gaseous BMe2(OCH2CF3), name: dimethyl(2,2,2-trifluoroethoxy)borane
functional: binary-encounter-Bethe (BEB) theory on G0W0 levels//ωB97X-D3(BJ)
remark: this method missed its lab check
total electron-impact ionization cross section at the peak: 16.7 Å²

Ag(100) slab, initially bare, with F surface coverage of 0.8 atoms per square nanometre, surface unit cell of 1.33 nm²
functional: r2SCAN+rVV10
no. of broken back bonds (whole cell): 0

dissociation step *Mo(CH2CHCH2)(CO)2 → *Mo(CH2CHCH2)(CO) + *CO on the (111) facet of Mo
functional: optB88-vdW//rev-vdW-DF2
remark: the same calculation in rev-vdW-DF2 missed its lab check
forward activation barrier from the adsorbed reactant: 0.09 eV

hydroxylated α-cristobalite SiO2(101) (single silanols, 4.9 OH/nm²), band of the bend of OH bonded to Hf and Si (one mode per cell) at the reacting site after the step Hf-O-H* + Ti(OMe)4 → Hf-O-Ti(OMe)3* + MeOH (earlier: HfCl4 binds at O-H and loses Cl as HCl, then H2O replaces the grafted group's Cl with OH, releasing HCl (three times)), 1.6 nm² supercell
functional: r2SCAN+rVV10
remark: such values missed their lab check in r2SCAN+rVV10; the product may have lower forms
harmonic vibrational frequency: 1015 cm⁻¹

aqueous cleavage of the Si-O bond of Si-OH at a corner of the cage Si4O6, whose other corners bear H (a cluster model of SiO2) by water (helped by H3PO4), 3 additional explicit water molecules, 1 M etchant, associative mechanism
functional: ωB97M-V/SMD//B3LYP-D4
remark: this method missed its lab check
electronic energy of the pre-reaction complex with respect to the separated reactants: -41.0 kJ mol⁻¹
ΔE‡_el (separated reactants → TS1, Si-O bond formation): -14.3 kJ mol⁻¹
ΔE_el (separated reactants → INT1 adduct): -29.9 kJ mol⁻¹
relative electronic energy of TS3 (transfer of 2 H, separated reactants = 0): -7.2 kJ mol⁻¹
ΔE_elec of the adduct intermediate Int3 vs. separated reactants: -33.6 kJ mol⁻¹
relative electronic energy of TS4 (Si–O bond breaking, separated reactants set to zero): -19.9 kJ mol⁻¹

diffusion of the interstitial N along the coincidence interface of RuAl(110) with Ti(0001), commensurate 10:18 supercell, rotated 5.3°, with Ti strained -2.2%/-4.2%
functional: DFT (PBEsol)
remark: the same calculation in r2SCAN missed its lab check; an idealized interface; the defect probably lies lower away from the interface
diffusion barrier along [001]: 0.85 eV
diffusion barrier along [1-10]: 0.85 eV
excess migration barrier over bulk for the easiest direction: -0.95 eV
migration barrier in the easiest direction minus the bulk's, plus the segregation energy: -3.42 eV

monoclinic HfO2, W(Hf)-Ba(Hf) pair, charge +1, spin 1/2, about C1 symmetry, nucleus: O with 3 Hf at 2.05 to 2.12 Å, 2.65 Å from the atom with the most spin
functional: PBEsol on HSE06 geometries
remark: a lower, rearranged state exists
a_iso(¹⁷O): -5.23 MHz
¹⁷O anisotropic HFCC A_aniso (A∥ = A_iso + 2A_aniso): -5.69 MHz
e²qQ/h for ¹⁷O: -0.49 MHz
Voronoi spin population of the atom: 0.035 electrons

amorphous gallium zinc oxide (1:1 Ga:Zn) with one O replaced by N, mean value over the sites
functional: HISS
remark: a learned potential made the glass; not checked against measurements, and a related check on crystals missed; a single hole may be bound too weakly
(+/0) CTL below the CBM: 2.16 eV
(0/-) CTL below the CBM: 1.53 eV
(+/0) CTL above the VBM: 1.70 eV
(0/-) CTL above the VBM: 2.34 eV

baddeleyite (ZrO2), point defect Au(Zr), μ_tot(q = 0) = 1 μB, μ_tot(q = -1) = 0 μB
functional: HISS
remark: one charge is never the lowest (negative U); the host also self-traps holes; such barriers missed their lab check, and real ones can be far lower
hole capture barrier from Marcus theory (initial charge state -1): 0.00 eV

t-Hf0.5Zr0.5O2 (101) slab in vacuum (P42/nmc, 6 cation layers), indexed on a 3.6 × 3.6 × 5.2 Å cell, Hf and Zr in alternate planes, with 2 H2O taken up on each face, doped with 1 Sr for Hf and 1 O vacancy per 45 Å² cell, dopants in the second cation layer at the face with the higher vacuum level before doping
functional: LDA on r2SCAN+rVV10 geometries
remark: not checked against measurements; includes a lasting rearrangement of the host; sensitive to the arrangement of H
doping-induced change in the work function difference between faces (initially higher vacuum-level face minus initially lower): -1.37 eV

isolated Mn adatom on the bare ZrN(100) surface
functional: rev-vdW-DF2
remark: the same calculation in r2SCAN+rVV10 missed its lab check on metal adatoms; the program warned about an electronic state
atomic adsorption energy with respect to the isolated atom (negative means binding): -1.976 eV

bare W(110) surface, surface W atom (bonded to 10 W, and to Cl of the adsorbate; level with the adsorbate-free surface's top heavy atom; one of 6 alike) beside the adsorbed product of the step TiCl2* → TiCl* + Cl* (earlier: TiCl4 dissociates at its bond to Cl, then the fragment gives Cl to the face), adsorption density 0.88 nm⁻²
functional: r2SCAN on r2SCAN+rVV10 geometries
remark: the product may have lower forms
ground-state QTAIM charge of W: 0.15 e
Bader charge of W with the core hole (hole charge included): -0.42 e
spread of the W 4f7/2 initial-state shifts across like atoms (highest minus lowest): 0.06 eV

clean aluminum (111) surface, ordered monolayer of the thiol C2H6S (R-SH → RS* + ½ H2, R = ethyl), surface density 4.84 molecules per nm², 1 in each cell
functional: BEEF-vdW on rev-vdW-DF2 geometries
remark: not checked against measurements
work function of the unfunctionalized surface: 4.32 eV

a-InGaZnO (In:Ga:Zn = 5:1:6), O atom (neighbours Zn at 1.90 Å (which has 4 O), Zn at 1.90 Å (4 O), Zn at 2.00 Å (4 O), Zn at 2.05 Å (4 O)), melt-quench model no. 6, without defects, 1 eV smearing, energy calibration from the experimental ZnO peak position
functional: LAK with a full core hole on r2SCAN geometries
remark: such values missed their lab check; a learned potential made the glass
photon energy at which the O K-edge absorption cross section first reaches 0.25 Mb: 532.04 eV
O K-edge XAS centroid (528–548 eV): 538.63 eV
O K-edge XANES peak energy (peak 1 of 4): 534.0 eV
O K-edge absorption peak energy (2nd of 4 peaks): 537.0 eV
energy of the 3rd of 4 absorption maxima at the oxygen K edge: 543.5 eV
O K-edge XANES peak energy (peak 4 of 4): 545.5 eV

MoBr* → Mo* + Br* on Si-terminated Mo3Si(110) with 14.8 Si/nm² preadsorbed, 1.35 nm² surface supercell
functional: r2SCAN+rVV10//rev-vdW-DF2
remark: the same calculation in rev-vdW-DF2 missed its lab check on clean surfaces' barriers; the layer has a lower arrangement that the search missed; the surface itself rearranges; the layer rearranges into a higher form than its reference, and a lower one may exist; the top lies below the separated reactants or products
E_TS(covered) − E_TS(clean), both relative to the gas phase: -0.88 eV

WC [P-6m2], interstitial B, most stable site, B next to 3 C, B taken from α-rhombohedral B
functional: r2SCAN meta-GGA
remark: not checked against measurements
solution energy E_sol excluding zero-point energy: 0.83 eV